Computed values

SO2 (space group C2/c) by HSE06+D3(BJ) (remark: doubtful: it relaxed to a cell whose proportions differ from the given one's by over 8%) => calculated direct gap Eg,dir 4.471 eV